DFT results

one added water molecule (whole or as two hydroxyls) in amorphous In-Ga-Zn oxide (In:Ga:Zn = 3:1:1) (at a site beside a void where it rests at charge 0 as a whole molecule, with O bonded to In at 2.33 Å, In at 2.59 Å, Fermi level at the conduction band minimum, against water vapour) was studied in DD-PBE0 (remark: a learned potential made the glass; not checked against measurements, and a related check on crystals missed; without dispersion; one site in one model), where its formation energy of the defect in the 0 charge state equals -0.55 eV.

O interstitial in 1:4:1 (In:Ga:Zn) amorphous In-Ga-Zn oxide (at a site where it rests at charge 0 as a peroxide ion, with O bonded to Ga at 1.91 Å, Zn at 1.94 Å, and O bonded to Ga at 1.86 Å, In at 2.26 Å, Fermi level at the conduction band minimum, against ½O2) was studied in HSE06 (relaxed in HSE06) (remark: a learned potential made the glass; not checked against measurements, and a related check on crystals missed; one site in one model; includes a lasting rearrangement of the glass), where its formation energy of the defect in the 0 charge state equals 1.00 eV.

Within optB88-vdW//rev-vdW-DF2, cyclo[CH2CH2CH2CH2CH] adsorbed on Ni-terminated δ-Ni2Si(100) (axes b < a < c) (remark: the same calculation in rev-vdW-DF2 missed its lab check) is found to have a formation energy w.r.t. CH₄(g) + H₂(g) of 3.36 eV.

SiH₂_ads on ruthenium (0001) was studied in optB88-vdW//rev-vdW-DF2 (remark: the same calculation in rev-vdW-DF2 missed its lab check), where its formation energy w.r.t. SiH₄(g) + H₂(g) equals -1.95 eV.

Within rev-vdW-DF2, SiHCl adsorbed on Ru/Si-terminated CsCl-type RuSi(110) (remark: this method missed its lab check) is found to have an E_f [SiH₄(g)/HCl(g)/H₂(g) reference] of -1.78 eV.

Within DFT (r2SCAN), O interstitial in an amorphous Ga-Zn mixed oxide (Ga:Zn = 5:1 by moles of metal) (at a site where it rests at charge 0 as a peroxide ion, with O bonded to Ga at 2.00 Å, Zn at 2.32 Å, and O bonded to Ga at 1.89 Å, Ga at 1.93 Å, Fermi level at the conduction band minimum, against ½O2) (remark: a learned potential made the glass; not checked against measurements, and a related check on crystals missed; one site in one model) is found to have a formation energy of the defect in the 0 charge state of 0.87 eV and a formation energy of the defect in the -2 charge state of -1.99 eV.

F interstitial in 3:2:1 (In:Ga:Zn) amorphous In-Ga-Zn oxide (site occupied as fluoride at defect charge -1, F lying 2.00 Å from one Ga and 2.30 and 2.51 Å from two In cations, electron chemical potential at the CBM, ½F₂ reference state) was studied in DD-PBE0 (remark: a learned potential made the glass; not checked against measurements; one site in one model), where its formation energy of the defect in the -1 charge state equals -3.33 eV.

an N vacancy near the interface of pseudomorphic Al₀.₂₅Ga₀.₇₅N on GaN(0001) (3.5 Å into the Al0.25Ga0.75N from interface 1, the Ga face, (0001), of GaN against Al0.25Ga0.75N, at a site bonded to 1 Al + 3 Ga, Fermi level at the VBM of GaN, against N2 molecules) was studied in DFT (r2SCAN) (remark: one site in one model; not checked against measurements), where its formation energy, charge state +3 equals 2.04 eV, its formation energy, charge state +2 equals 2.17 eV, its formation energy, charge state +1 equals 2.16 eV, its formation energy, charge state 0 equals 4.73 eV and its formation energy, charge state -1 equals 7.56 eV.